With r²SCAN+U+rVV10, we obtain for rhombohedral CsCo2AsBr8 in R-3 an effective mass of holes in the a–b plane of 6.7 m₀ and a mh* (∥ c) of 18 m₀.
Calculations on SnP4O12 in Pbcn with r2SCAN yield a mh* (∥ c) of 8.7 m₀, a hole effective mass along the a axis of 14 m₀ and an effective hole mass parallel to b of 33 m₀.
With r²SCAN+rVV10, we obtain for triclinic C10H12O8 in P-1 a hole mass mh at 5 degrees from [011] of 5.4 m₀, a hole effective mass mh* at 22° from the (100) normal of 12 m₀ and a hole mass mh at 17 degrees from [11−1] of 29 m₀.
With r²SCAN+rVV10, we obtain for K3Na3SnBr8 in R-3m an effective mass of holes in the a–b plane of 2.0 m₀ and a mh* (∥ c) of 6.5 m₀.
Calculations on monoclinic Bi(NO3)3 in P21/c with r²SCAN+rVV10 yield an effective hole mass parallel to b of 4.9 m₀, an effective mass of holes at 3° to the ab-plane normal of 8.6 m₀ and an effective mass of holes at 3° to the a-axis of 31 m₀.
Calculations on trigonal rubidium gadolinium vanadium oxide Rb3GdV2O8 in P-3m1 with r2SCAN yield an effective mass of holes in the a–b plane of 6.1 m₀ and a mh* (∥ c) of 4.3 m₀.
With r2SCAN, we obtain for orthorhombic In2Ga3P3S3 in Pmm2 a hole effective mass along the a axis of 0.48 m₀ and a mh* (∥ c) of 4.0 m₀.
With r²SCAN+rVV10, we obtain for Ba3CaTe4 in P2/c an effective hole mass parallel to b of 0.63 m₀, a hole mass mh at 9 degrees from [101] of 0.64 m₀ and a hole mass mh at 9 degrees from [10−1] of 0.75 m₀.
Calculations on monoclinic rubidium lithium indium fluoride RbLiInF5 in C2/c with r2SCAN yield a hole effective mass mh* at 10° from the (100) normal of 5.5 m₀.
With r2SCAN, we obtain for CeYO2S in P3m1 an effective mass of holes in the a–b plane of 17 m₀.
With r²SCAN+U, we obtain for trigonal strontium calcium manganese fluoride SrCaMnF6 in P312 an effective mass of holes in the a–b plane of 20 m₀ and a mh* (∥ c) of 9.4 m₀.
Calculations on NaCu3O2 in Ibam with r2SCAN yield a mh* (∥ c) of 0.84 m₀, a hole effective mass along the a axis of 1.7 m₀ and an effective hole mass parallel to b of 5.2 m₀.
With r2SCAN, we obtain for monoclinic zinc arsenate in C2/c an effective hole mass parallel to b of 3.6 m₀, a hole mass mh at 11 degrees from [10−1] of 5.8 m₀ and a hole mass mh at 21 degrees from [101] of 9.7 m₀.
With r2SCAN, we obtain for orthorhombic SrYON in Pbcm a mh* (∥ c) of 0.22 m₀, an effective hole mass parallel to b of 1.1 m₀ and a hole effective mass along the a axis of 28 m₀.
Calculations on orthorhombic strontium calcium molybdenum nitride Sr2CaMoN4 in Pmn21 with r2SCAN yield an effective hole mass parallel to b of 1.3 m₀, a mh* (∥ c) of 2.1 m₀ and a hole effective mass along the a axis of 3.5 m₀.
With r²SCAN+rVV10, we obtain for triclinic C16H20NiO10 in P-1 a hole effective mass along the a axis of 2.2 m₀ and a mh* (3° from b*) of 11 m₀.
With r²SCAN+rVV10, we obtain for KYMgS3 in P21/m an effective mass of holes at 3° to the a-axis of 1.1 m₀, an effective hole mass parallel to b of 3.0 m₀ and an effective mass of holes at 3° to the ab-plane normal of 12 m₀.
With r²SCAN+U+rVV10, we obtain for triclinic WBrCl3 in P-1 a hole effective mass at 6 degrees from the crystallographic c direction of 3.4 m₀ and a hole mass mh at 26 degrees from [111] of 12 m₀.
With r²SCAN+U, we obtain for monoclinic KCeVWO6 in Cm an effective hole mass parallel to b of 1.9 m₀ and a mh* (∥ c) of 2.0 m₀.
Calculations on trigonal copper(I) phosphate in P-3m1 with r2SCAN yield an effective mass of holes in the a–b plane of 2.5 m₀ and a mh* (∥ c) of 40 m₀.
With r2SCAN, we obtain for tetragonal tin(IV) fluoride in I41/amd an effective mass of holes in the a–b plane of 17 m₀ and a mh* (∥ c) of 2.2 m₀.
With r²SCAN+U+rVV10, we obtain for monoclinic MnGeCl4 in C2/m an effective mass of holes at 3° to the ab-plane normal of 1.4 m₀, an effective hole mass parallel to b of 2.0 m₀ and an effective mass of holes at 3° to the a-axis of 3.8 m₀.
Calculations on RbErSeS in R3m with r²SCAN+rVV10 yield an effective mass of holes in the a–b plane of 0.55 m₀ and a mh* (∥ c) of 4.4 m₀.
With r2SCAN, we obtain for monoclinic calcium thiocyanate in C2/c an effective mass of holes at 38° to the a-axis of 0.77 m₀, an effective hole mass parallel to b of 1.3 m₀ and an effective mass of holes at 38° to the ab-plane normal of 13 m₀.